DFT results

We ran r2SCAN meta-GGA on LuCu2 (No. 74) (r2SCAN structure, axes a < b < c) and found that its mean Fermi velocity is 6.01 ×10⁵ m/s. We ran LAK on Mg2Ir5ZnB2 (No. 127) (r2SCAN structure) and found that its mean Fermi velocity is 7.46 ×10⁵ m/s. When Y3Ni6Al2 (No. 229) (r2SCAN structure) is calculated with r2SCAN meta-GGA, the mean Fermi velocity is 2.75 ×10⁵ m/s. We ran LAK on CaPdPb (No. 62) (r2SCAN structure, axes b < a < c) and found that its mean Fermi velocity is 5.99 ×10⁵ m/s. When ZrTi2Ga4 (I4/mmm) (r2SCAN structure) is calculated with LAK, the mean Fermi velocity is 4.43 ×10⁵ m/s. We ran r2SCAN meta-GGA on Li3In2 (No. 166) (r2SCAN structure) and found that its mean Fermi velocity is 10.5 ×10⁵ m/s. When LiSnS2 (No. 166) (r2SCAN structure) is calculated with HSE06 hybrid DFT (remark: the lattice has imaginary phonons at 295 K in one or more functionals), the mean Fermi velocity is 5.79 ×10⁵ m/s. We ran r2SCAN + spin-orbit coupling on PdBi (No. 36) (r2SCAN structure, axes b < a < c) and found that its mean Fermi velocity is 5.97 ×10⁵ m/s. We ran r2SCAN meta-GGA on monoclinic RhBi2 (r2SCAN structure, axes b < a < c) and found that its mean Fermi velocity is 5.36 ×10⁵ m/s. When tetragonal hafnium dihydride (r2SCAN structure) is calculated with r2SCAN meta-GGA, the mean Fermi velocity is 6.36 ×10⁵ m/s. When NiAsSe (No. 198) (r2SCAN structure) is calculated with HSE06 hybrid DFT, the mean Fermi velocity is 5.07 ×10⁵ m/s. We ran HSE06 hybrid DFT on rubidium hexabromoantimonate(IV) (No. 225) (r2SCAN structure) (remark: without dispersion, so weakly bound layers or chains may lie too far apart) and found that its mean Fermi velocity is 3.05 ×10⁵ m/s. We ran LAK on tetragonal BaNi2P4 (r2SCAN structure) and found that its mean Fermi velocity is 5.03 ×10⁵ m/s. We ran HSE06 hybrid DFT on B31 rhodium silicide (r2SCAN structure, axes b < a < c) and found that its mean Fermi velocity is 4.65 ×10⁵ m/s. We ran DFT (PBEsol) on ordered ZrSb0.5P0.5 (No. 194) (r2SCAN structure) and found that its mean Fermi velocity is 4.63 ×10⁵ m/s. When LaMgCu2 (No. 194) (r2SCAN structure) is calculated with DFT (PBEsol), the mean Fermi velocity is 4.72 ×10⁵ m/s. When LaIr3Ge2 (P6/mmm) (r2SCAN structure) is calculated with r2SCAN + spin-orbit coupling, the mean Fermi velocity is 7.43 ×10⁵ m/s. When LaGeI (No. 164) (r2SCAN structure) is calculated with HSE06 hybrid DFT (remark: without dispersion, so weakly bound layers or chains may lie too far apart), the mean Fermi velocity is 6.74 ×10⁵ m/s. We ran r2SCAN meta-GGA on γ-molybdenum monocarbide (No. 187) (r2SCAN structure) and found that its mean Fermi velocity is 6.12 ×10⁵ m/s. We ran HSE06 hybrid DFT on CaHg3 (No. 194) (r2SCAN structure) and found that its mean Fermi velocity is 10.4 ×10⁵ m/s. When Chevrel-phase YMo6S8 (R-3) (r2SCAN structure) is calculated with HSE06 hybrid DFT, the mean Fermi velocity is 2.26 ×10⁵ m/s. We ran HSE06 hybrid DFT on PtGa (P213) (r2SCAN structure) and found that its mean Fermi velocity is 6.58 ×10⁵ m/s. We ran r2SCAN + spin-orbit coupling on SrNiIn4 (No. 63) (r2SCAN structure, axes a < c < b) and found that its mean Fermi velocity is 8.00 ×10⁵ m/s. We ran HSE06 hybrid DFT on W2CoB2 (No. 71) (r2SCAN structure, axes a < b < c) and found that its mean Fermi velocity is 5.24 ×10⁵ m/s.